Computed values

We ran r²SCAN on SrCuZn [C2/m, no. 12] and found that its electric field gradient (EFG) Vzz at strontium nuclei is 3.55 ×10²¹ V/m², its asymmetry parameter η of the Sr EFG tensor is 0.10, its absolute value of the nuclear quadrupole coupling constant of strontium is 26.2 MHz, its highest Sr NQR frequency is 4.36 MHz, its electric field gradient (EFG) Vzz at copper nuclei is 3.87 ×10²¹ V/m² and its asymmetry parameter η of the Cu EFG tensor is 0.95.
When Rb₂ReOCl₅ [I4mm, no. 107] is calculated with r2SCAN+rVV10, the formation energy per atom is -1.69 eV/atom.
When Co₆RhIr [P6̄m2, no. 187] is calculated with r²SCAN, the volume per atom is 11.7 Å³/atom.
We ran r2SCAN+rVV10 on Tl₃CrSb₃S₈ [R3̄m, no. 166] and found that its site-projected magnetic moment of Cr is 2.64 Bohr magnetons.